Simulation summary

We ran r2SCAN+rVV10 on one HF molecule in GeS2 with an amorphous structure (bottleneck of one cell, d(center–nearest atom) = 2.38 Å in the unperturbed host, guest–host d_min = 2.01 Å for H···S) (remark: not checked against measurements; a learned potential made the glass) and found that its activation energy of permeability (peak of the lowest-barrier path across the glass, gas-phase reference) is -0.08 eV, its migration energy E_m (deepest site to the peak of the lowest-barrier path across the glass) is 0.40 eV and its ΔZPE (permeation barrier) is 0.05 eV.